{"compound": "LiBGeO4", "space_group": "I-4", "system": "-2.4% (001) biaxial strain", "method": "HSE06@PBE", "theoretical lowest direct bandgap [eV]": 7.051}
{"compound": "6H-SiC", "space_group": "P63mc", "system": "+1% uniaxial strain along [11-20]", "experiment": "unstrained SiC (cubic, F-43m): smallest direct gap 6.0 eV (300 K)", "method": "GLLB-SC", "theoretical lowest direct bandgap [eV]": 4.394}
{"compound": "Hf2ZrTiS8", "space_group": "P-42m", "system": "at a pressure of 10 GPa", "method": "GW (G0W0@PBEsol)", "theoretical lowest direct bandgap [eV]": 1.016}
{"compound": "Pb2GaNbO6", "space_group": "P4/mmm", "system": "using the Pb2InNbO6 cell parameters", "method": "PBE0@PBE", "theoretical lowest direct bandgap [eV]": 3.742}
{"compound": "KBiHf2O6", "space_group": "Pmm2", "system": "ε_[010] = -1.5%, uniaxial", "method": "PBE", "theoretical lowest direct bandgap [eV]": 3.322}
{"compound": "KLiSnN2", "space_group": "P-4m2", "method": "HSE06@PBE", "theoretical lowest direct bandgap [eV]": 1.713}
{"compound": "tetragonal rutile SnO2", "system": "-1.2% (110) biaxial strain", "experiment": "unstrained SnO2 (rutile, P42/mnm): band gap 3.5 eV", "method": "HSEsol", "theoretical lowest direct bandgap [eV]": 2.929}
{"compound": "PbZnO2", "space_group": "P4mm", "method": "rVV10", "theoretical lowest direct bandgap [eV]": 1.720}
{"compound": "MgAl2SiO6", "space_group": "P-6m2", "system": "at a pressure of 3 GPa", "method": "HSE06@PBE", "theoretical lowest direct bandgap [eV]": 3.350}
{"compound": "SnSi3C4", "space_group": "P3m1", "method": "GW (G0W0@PBE)", "theoretical lowest direct bandgap [eV]": 3.410}
{"compound": "beta-SnS", "space_group": "Cmcm", "experiment": "SnS (orthorhombic, Pnma): smallest direct gap 1.3 eV (approximate)", "method": "rev-vdW-DF2", "theoretical lowest direct bandgap [eV]": 0.620}
{"compound": "ScYAl2O6", "space_group": "P-3m1", "system": "-2% (0001) biaxial strain", "method": "PBEsol", "theoretical lowest direct bandgap [eV]": 4.145}
{"compound": "WMoO4", "space_group": "P-6m2", "system": "-1% (0001) biaxial strain", "method": "HSEsol", "theoretical lowest direct bandgap [eV]": 2.148}
{"compound": "Hf3Ge2SiN8", "space_group": "Pm", "method": "r2SCAN", "theoretical lowest direct bandgap [eV]": 2.524}
{"compound": "2H-CuAlO2", "system": "+2.4% (0001) biaxial strain", "method": "PBEsol", "theoretical lowest direct bandgap [eV]": 2.608}
{"compound": "Pb2ZrTiO6", "space_group": "Pmm2", "method": "HSE03", "theoretical lowest direct bandgap [eV]": 3.458}
{"compound": "rock-salt LaAs", "space_group": "Fm-3m", "method": "r2SCAN", "remark": "doubtful: the gap is so narrow that the bands may be crossed or inverted", "theoretical lowest direct bandgap [eV]": 0.406}
{"compound": "RuIn3", "space_group": "P4_2/mnm", "system": "+2.4% (001) biaxial strain", "method": "r2SCAN", "theoretical lowest direct bandgap [eV]": 0.773}
{"compound": "SnGeN2", "space_group": "Ima2", "system": "-2.25% biaxial strain parallel to (001), zero out-of-plane strain", "method": "GLLB-SC", "theoretical lowest direct bandgap [eV]": 1.928}
{"compound": "diamond-cubic Ge", "space_group": "Fd-3m", "method": "LAK", "theoretical lowest direct bandgap [eV]": 0.184}
{"compound": "InGaAl2P4", "space_group": "P-42m", "system": "ε_[001] = -1.2%, uniaxial", "method": "PBE", "theoretical lowest direct bandgap [eV]": 1.630}
{"compound": "Lu4Ti3O12", "space_group": "R-3", "system": "-2% (0001) biaxial strain", "method": "PBE0", "theoretical lowest direct bandgap [eV]": 5.386}
{"compound": "Hf4Sn2SiGeO16", "space_group": "P-4m2", "system": "ε_[110] = -1.6%, uniaxial", "method": "PBEsol", "theoretical lowest direct bandgap [eV]": 3.293}
{"compound": "TiSiC2", "space_group": "P3m1", "system": "-1% (0001) biaxial strain", "method": "HSE06+D3(BJ)", "theoretical lowest direct bandgap [eV]": 1.909}